First-principles data

Calculations on Fm-3m Cu(100) on I4/mmm Sr2ZnN2(001) with r2SCAN+rVV10 (remark: this method failed a lab check: work of separation) yield a work of interfacial separation of 1.31 J/m^2.
With r2SCAN+rVV10, we obtain for Pd (111) on top of MoO2 (−101) (tugarinovite type) a work of separation (WoS) of 1.35 J/m^2, an adhesion work (no more than twice the surface energy of the metal) of 1.35 J/m^2, a wetting angle of 107 degrees and an interfacial separation of 1.78 Å.
Calculations on Ho (0001) (P63/mmc) on a HgCdO2 (100) (C2/m) substrate with r2SCAN+rVV10 (remark: this method failed a lab check: work of separation) yield a work of interfacial separation of 4.68 J/m^2.
With r2SCAN+rVV10, we obtain for Fd-3m TiW(100) [bcc (100)] on Cmc21 Si2N2O(110) (remark: this method failed a lab check: work of separation) a work of interfacial separation of 2.70 J/m^2.